Computed values

DD-PBE0 on HSE06 geometries gives a Cr dopant on a Si site in 3C-silicon carbide (3C polytype, charge +1, spin 1/2, about D2d symmetry, nucleus: Si with 4 C at 1.88 to 1.92 Å, 3.09 Å from the atom with the most spin, mean of 4 alike) (remark: the isotropic part lacks core polarization) a ²⁹Si a_iso of -3.98 MHz and an anisotropic ²⁹Si hyperfine constant b (A∥ = a + 2b) of 0.78 MHz.
r2SCAN on HSE06 geometries predicts that a pair made of Au on a lattice site and Te on a lattice site in silicon (charge +1, spin 1, about C3v symmetry, nucleus: Si with 3 Si at 2.32 to 2.34 Å and 1 Au at 2.40 Å, 2.4 Å from the atom with the most spin, mean of 3 alike) (remark: the ground state is unsure; the isotropic part lacks core polarization) has a ²⁹Si a_iso of -41.5 MHz and an anisotropic ²⁹Si hyperfine constant b (A∥ = a + 2b) of -14.4 MHz.
PBEsol on HSE06 geometries predicts that a pair made of a C dopant on an O site and K at an interstitial site in alpha-quartz silica [P3_221] (charge +1, spin 1, about C1 symmetry, nucleus: Si with 3 O at 1.59 to 1.63 Å and 1 C at 1.82 Å, 1.82 Å from the atom with the most spin) (remark: the isotropic part lacks core polarization) has a ²⁹Si a_iso of 26.4 MHz and an anisotropic ²⁹Si hyperfine constant b (A∥ = a + 2b) of 1.37 MHz.
HSE06 predicts that a pair made of a B dopant on a Si site and a P dopant on a Si site in hafnium silicate [I4_1/amd] (charge +1, spin 1/2, about Cs symmetry, nucleus: Si with 4 O at 1.62 to 1.63 Å, 3.22 Å from the atom with the most spin) (remark: the isotropic part lacks core polarization) has a ²⁹Si a_iso of 0.82 MHz and an anisotropic ²⁹Si hyperfine constant b (A∥ = a + 2b) of -0.36 MHz.
r2SCAN on HSE06 geometries predicts that a pair made of a C dopant on a Si site and a Mg dopant on a Si site in β-silicon nitride (charge -1, spin 1/2, about C1 symmetry, nucleus: Si with 4 N at 1.68 to 1.75 Å, 3.25 Å from the atom with the most spin) (remark: the isotropic part lacks core polarization) has a ²⁹Si a_iso of 13.2 MHz and an anisotropic ²⁹Si hyperfine constant b (A∥ = a + 2b) of -0.69 MHz.
PBEsol on HSE06 geometries gives a Zn dopant on a Si site in zinc blende Si0.5Ge0.5 (an ordered alloy, charge 0, spin 1, about C3v symmetry, nucleus: Si with 4 Ge at 2.40 to 2.41 Å, 2.4 Å from the atom with the most spin, mean of 6 alike) (remark: probably depends on the cell's size; the isotropic part lacks core polarization) a ²⁹Si a_iso of -2.00 MHz and an anisotropic ²⁹Si hyperfine constant b (A∥ = a + 2b) of -1.53 MHz.